DFT results

Calculations on a neutral Fe vacancy in MgTiFe4 (F-43m) (24-atom cell) with r2SCAN (remark: doubtful) yield a density of states N(E) averaged over approximately E_F ± 0.4 eV of 0.690 states/eV per atom, an electron spin polarization in an energy window around E_F of -47.63 %, a total spin moment m_s of the cell of 28.83 μB and a maximum spin magnetic moment on a single atom of 2.718 μB.
With WC, we obtain for Li2Cd2Ti (No. 83) a density of states N(E) averaged over approximately E_F ± 0.4 eV of 0.673 states/eV per atom, an electron spin polarization in an energy window around E_F of 35.32 % and a maximum spin magnetic moment on a single atom of 1.940 μB.
Calculations on Nb substituting for Ti (site 1 of 3) in Ti3TaAl8 (Amm2) (1 in 9) with PBEsol yield a density of states N(E) averaged over approximately E_F ± 0.4 eV of 0.440 states/eV per atom.
Calculations on Na substituting for Mo in A15 Mo3Ge (Pm-3n) (1 in 24) with r2SCAN+rVV10 yield a density of states N(E) averaged over approximately E_F ± 0.4 eV of 0.485 states/eV per atom.
Calculations on an Ag_{Mg} center (5-fold site) in Mg5Si3 (No. 140) (on 1 of 40 sublattice sites) with LDA yield a density of states N(E) averaged over approximately E_F ± 0.4 eV of 0.345 states/eV per atom.
Calculations on Ca3Pd2Ag7 (No. 166) with N12 yield a density of states N(E) averaged over approximately E_F ± 0.4 eV of 0.425 states/eV per atom.
With MS0, we obtain for Cr4InGeC2 (P-6m2) a density of states N(E) averaged over approximately E_F ± 0.4 eV of 0.772 states/eV per atom.
Calculations on N substituting for C in Ti2CSb (R-3m) (1 in 7) with HSE06 yield a density of states N(E) averaged over approximately E_F ± 0.4 eV of 0.636 states/eV per atom.
With r2SCAN, we obtain for Ag substituting for Ti in Ti2In5 (P4/mbm) (1 in 8) a density of states N(E) averaged over approximately E_F ± 0.4 eV of 0.613 states/eV per atom.
Calculations on Pd10InHgSe2 (I4/mmm) with r2SCAN yield a density of states N(E) averaged over approximately E_F ± 0.4 eV of 0.340 states/eV per atom and a ΔE_mix vs. P4/mmm Pd5InSe and P4/mmm Pd5HgSe of -3.860 meV/atom.
Calculations on Ti4NiAl7 (No. 71) with HSE06 yield a density of states N(E) averaged over approximately E_F ± 0.4 eV of 0.362 states/eV per atom.
Calculations on InCu3Au4Sn4 (No. 12) with r2SCAN yield a density of states N(E) averaged over approximately E_F ± 0.4 eV of 0.328 states/eV per atom.
Calculations on Ga substituting for Ge in SrPt4Ge12 (Im-3) (1 in 24) with N12 yield a density of states N(E) averaged over approximately E_F ± 0.4 eV of 0.468 states/eV per atom.
Calculations on CrZn7Ir (Imm2) with r2SCAN yield a density of states N(E) averaged over approximately E_F ± 0.4 eV of 0.364 states/eV per atom, an electron spin polarization in an energy window around E_F of 3.59 %, a maximum spin magnetic moment on a single atom of 3.524 μB and a ΔE_mix vs. I4/mmm CrIr8 and I4/mmm CrZn8 of -67.22 meV/atom.
With r2SCAN, we obtain for Tl3In5Te4 (No. 156) a density of states N(E) averaged over approximately E_F ± 0.4 eV of 0.165 states/eV per atom and a ΔE_mix vs. P-3m1 In2Te and P-3m1 Tl2Te of 6.780 meV/atom.
Calculations on a H_{i}^{0} center in Zr3C2 (No. 166) (35-site supercell) with r2SCAN yield a density of states N(E) averaged over approximately E_F ± 0.4 eV of 0.489 states/eV per atom.
Calculations on a Pt_{Ni}^{0} center (next to 4 Co, 4 Ni and 4 Pt) in FeCo2PtNi4 (No. 99) (32-site supercell) with v2-sregTM yield a density of states N(E) averaged over approximately E_F ± 0.4 eV of 0.912 states/eV per atom, an electron spin polarization in an energy window around E_F of -53.88 %, a total spin moment m_s of the cell of 36.28 μB and a maximum spin magnetic moment on a single atom of 2.801 μB.
With vdW-DF3-opt2, we obtain for a Mg_{Nb} center (site 2 of 2) in NbIr (No. 51) (on 1 of 12 sublattice sites) a density of states N(E) averaged over approximately E_F ± 0.4 eV of 0.746 states/eV per atom.
With WC, we obtain for ZrTi2N3 (No. 12) a density of states N(E) averaged over approximately E_F ± 0.4 eV of 0.399 states/eV per atom.
With r2SCAN+SOC, we obtain for tetragonal YC2 a density of states N(E) averaged over approximately E_F ± 0.4 eV of 0.250 states/eV per atom.
Calculations on Sn2GeSi (No. 187) with HSE06 yield a density of states N(E) averaged over approximately E_F ± 0.4 eV of 0.021 states/eV per atom.
Calculations on Pd2In (No. 62) with HSE03 yield a density of states N(E) averaged over approximately E_F ± 0.4 eV of 0.322 states/eV per atom.
With PBEsol, we obtain for a Zn_{Ga} center in Ca5InGa2 (No. 140) (x_Zn = 25%) a density of states N(E) averaged over approximately E_F ± 0.4 eV of 0.873 states/eV per atom.
With SOGGA, we obtain for Si substituting for Al (next to 1 Ni and 7 Ru) in Ru6NiAl7 (R-3) (1 in 14) a density of states N(E) averaged over approximately E_F ± 0.4 eV of 0.648 states/eV per atom.
Calculations on a Vac_{Au}^{0} center in V2NiAu (No. 123) (32-site supercell) with PBEsol yield a density of states N(E) averaged over approximately E_F ± 0.4 eV of 1.070 states/eV per atom.
Calculations on ZnAl5S8 (No. 119) with BEEF-vdW yield a density of states N(E) averaged over approximately E_F ± 0.4 eV of 0.174 states/eV per atom.
With r2SCAN+rVV10, we obtain for a neutral Zn-on-Ga antisite in RuPdZnGa (F-43m) (32-atom cell) a density of states N(E) averaged over approximately E_F ± 0.4 eV of 0.373 states/eV per atom.
Calculations on a V_{Nb}^{0} center (site 2 of 3) in SrNb7O9 (No. 123) (34-site supercell) with r2SCAN yield a density of states N(E) averaged over approximately E_F ± 0.4 eV of 0.203 states/eV per atom.
With r2SCAN, we obtain for a Ge_{Sn} center in Ti2NbSn (No. 131) (on 1 of 8 sublattice sites) a density of states N(E) averaged over approximately E_F ± 0.4 eV of 1.280 states/eV per atom.
Calculations on an Al_{Nb} center in rock-salt NbC (on 1 of 27 sublattice sites) with PBEsol yield a density of states N(E) averaged over approximately E_F ± 0.4 eV of 0.350 states/eV per atom.
With r2SCAN, we obtain for VMnAl2 (P4/mmm) a density of states N(E) averaged over approximately E_F ± 0.4 eV of 0.597 states/eV per atom, an electron spin polarization in an energy window around E_F of -12.16 % and a maximum spin magnetic moment on a single atom of 2.857 μB.
Calculations on a Ga_{In} center in Hf10In3Sb3 (No. 189) (on 1 of 6 sublattice sites) with optB88-vdW yield a density of states N(E) averaged over approximately E_F ± 0.4 eV of 0.619 states/eV per atom.